DD-RSH-CAM run on SrIn2N2 (P63/mmc) finished: calculated widest band gap in the vicinity of the Fermi level = 1.140 eV, calculated energy gap between occupied and unoccupied states = 1.140 eV